Calculated properties

MgZn$_{5}$Se$_{6}$ [P3m1] by DFT-PBEsol -> computed band gap 1.4 eV
FrPtF$_{6}$ [R-3m], biaxial ε$_{∥}$ = +2%, (0001) plane by HSE03 (remark: doubtful: the cell isn't fully relaxed) -> computed band gap 0.0 eV
Cs2GeP2 [Ibam], -2.4% biaxial strain in the (100) plane by DFT-HSE06 -> computed band gap 1.9 eV
Ba$_{4}$P$_{2}$IBr [P2/m] by DFT-PBEsol -> computed band gap 1.1 eV
Bi$_{4}$Se$_{3}$ [R-3m], in the unit cell of Sb$_{4}$Se$_{3}$ by r2SCAN+D4 -> computed band gap 0.0 eV
Ni3In2Se2 [R-3m], -0.75% biaxial strain in the (11-20) plane by DFT-HSE06 -> computed band gap 0.0 eV
Sc3AgZn3Si2 [P-62m] by DFT-HSE06 -> computed band gap 0.0 eV
V$_{2}$IrC [R-3m] by HISS -> computed band gap 0.0 eV